Calculated properties

Calculations on CaMoO3 [P-1] with r²SCAN+U yield a mean electron mass of 1.90 electron masses.
Calculations on AcPaMoO6 [Pc] with r2SCAN yield an electrons per atom (filled shells, Ac 6d) of 1.1, a band centre from the valence band top (filled shells, Ac 6d) of -4.69 eV, an electrons per atom (filled shells, Ac 5f) of 0.4, a band centre from the valence band top (filled shells, Ac 5f) of -4.12 eV, an electrons per atom (filled shells, Pa 6d) of 1.5 and a band centre from the valence band top (filled shells, Pa 6d) of -5.21 eV.